PBEsol predicts that an Al(Ga) center (11-fold site) in CaPd4Ga6 [P-6m2, No. 187] (dopant: Al, 5.56%) has a density of states N(E) averaged over approximately EF ± 0.4 eV of 0.355 states/eV per atom.